formula  space group  system  functional  remark  electron effective mass [electron masses]  lab value
SbTaO4  Cmmm  -  DFT (PBEsol)  -  0.43  -
GaAl2N3  C222  at 2.5 GPa  LAK  doubtful  0.34  -
Cd3Zn2S3Se2  R3m, #160  [1-100] axis strained uniaxially by -4.5%  DFT-LDA  -  0.10  -
Li2BrI  R3m, #160  -  DFT (PBEsol)  -  0.38  -
CdMnSe2  Cm, #8  +0.8% equibiaxial strain in (010)  DFT-LDA  -  0.14  -
MnZnTe2  P-4m2, #115  +1.5% equibiaxial strain in (001)  DFT (PBEsol)  -  0.68  -
Cd4SSe3  Cm  +3% uniaxial strain along [010]  DFT (PBEsol)  -  0.07  -
SnPbGe2Se4  Pm, #6  +1.5% equibiaxial strain in (001)  DFT-LDA  -  0.26  -
Dion–Jacobson layered perovskite CsLaNb2O7  -  [100] axis strained uniaxially by +1%  r2SCAN meta-GGA  -  0.55  -
TiO2-II  -  +2% equibiaxial strain in (100)  GFN1-xTB (tight binding)  doubtful  4.53  unstrained TiO2 (anatase, I41/amd): electron mass = 1 m_e (smallest effective mass, slightly oxygen-deficient)
Na2TaNbO6  P4/mmm, #123  -  DFT (PBE)  -  0.40  -
Sr3ZrSn2O9  Cmmm, #65  -1% equibiaxial strain in (010)  DFT (PBEsol)  -  0.32  -
AlB3N4  Imm2, #44  pressure: 1.5 GPa  rev-vdW-DF2  -  0.51  -
LiNaCo2O4  C2/m, #12  -  RPBE  doubtful  1.38  -
minrecordite CaZnC2O6  -  -  AM05+U  -  1.00  -
YAl3O6  C2/m, #12  -  DFT (PBEsol)  -  0.39  -
MgCdTe2  R3m, #160  -2% equibiaxial strain in (0001)  GLLB-SC  -  0.15  -
Ge5Si7  Cm, #8  -  DFT (PBEsol)  doubtful  0.31  -
GeSiN2O  Cm, #8  [100] axis strained uniaxially by +1.5%  DFT (PBEsol)  -  0.45  -
TiSi3O8  R-3m, #166  -  DFT (PBEsol)  -  3.97  -
GaAlSb2  Pmc21, #26  -  DFT (PBEsol)  -  0.13  -
Mg2Cd2Se3Te  P3m1, #156  -  DFT-LDA  -  0.10  -
BaAl2ZrS6  I-42m, #121  -  DFT (PBE)  -  0.65  -
Ba3ZrHf2O9  P4/mmm, #123  -  DFT (PBEsol)  -  0.51  -